First-principles data

Within HSE06 hybrid DFT, the W_Ta defect (site 1 of 2) in YScTa₂O₈ (space group P2) (1 in 4) is found to have a theoretical largest gap near EF of 3.127 eV, a theoretical HOMO-LUMO gap of 1.633 eV, a total magnetization of the cell of 1 Bohr magnetons and a largest atomic spin magnetic moment of 0.848 Bohr magnetons.
The Hf_Sc defect in NaMg₄Sc (space group F4̄3m) (1 in 4) was studied in GGA-PBEsol, where its average DOS within approximately ±0.4 eV of the Fermi level equals 0.801 states/eV per atom.
The (001) surface plane of TiTa₂Si₆ (space group C222) (19.7 Å film) was studied in vdW-DF2 (remark: doubtful: it includes the strain energy of another functional's geometry), where its surface energy per unit area equals 1.94 J m-2.
Within rev-vdW-DF2, the (110) surface plane of HfSnS₄ (space group Imma) (10.2 Å film) is found to have an electron affinity (EA) of 5.29 eV.
Within MACE-MPA-0 (machine-learned potential), the Agᵢ⁰ defect in Mg₂Ag₃In₃ (space group P6̄m2) (24-atom cell, from the pure elements) is found to have an E_form of 0.98 eV.
Within GGA-PBE, Ga₄AlP₃Sb₂ (space group Cm) is found to have a P–neighbour distance averaged over the 4 closest atoms of 2.421 Å.
Within PBE+D3(BJ), the (010) surface of InGa3P2As2 (space group Cm) (10.0 Å film) (remark: doubtful: it includes the strain energy of another functional's geometry) is found to have a surface energy per unit area of 0.86 J m-2.
Within GGA-PBE, the (111) surface plane of potassium metal (space group Im3̄m) (12.1 Å film) is found to have a surface energy per unit area of 0.14 J m-2. Experimentally, K (Im-3m) has a mean surface energy of 0.12 J/m².
Within RPBE, the Al_Sn defect in SnSi₂ (space group I4̄m2) (1 in 10) (remark: doubtful: it includes the strain energy of another functional's geometry) is found to have an energy of substitution of 0.17 eV.
Within r2SCAN+rVV10, Ga₃FeO₆ (space group R3) (remark: doubtful: it includes the strain energy of another functional's geometry) is found to have a heat of formation of -2.04 eV per atom.
The In_Ca defect in SrCa₂F₆ (space group I4/mmm) (25% In) was studied in HSEsol (remark: doubtful: the moment doesn't fit the electron count, so bands are partly filled on this k-mesh), where its theoretical largest gap near EF equals 4.750 eV, its theoretical HOMO-LUMO gap equals 0.000 eV, its total magnetization of the cell equals 0.500 Bohr magnetons and its largest atomic spin magnetic moment equals 0.291 Bohr magnetons.
The (001) surface plane of wulfenite (lead(II) molybdate) (space group I4₁/a) (12.0 Å film) was studied in GGA-PBEsol, where its ionization energy equals 6.99 eV.